HF-dosed m-ZrO2(-111), initially clean, at an uptake of 5.3 HF nm⁻², 1.33 nm² cell / r2SCAN+rVV10 (remark: a rebuilt layer, which a real surface needn't reach; from a provisional projection) / mean ICOHP per F-Zr bond, added F with 2 Zr neighbors: -3.29 eV / avg. F-Zr bond order from ICOBI, added F on 2 Zr: 0.36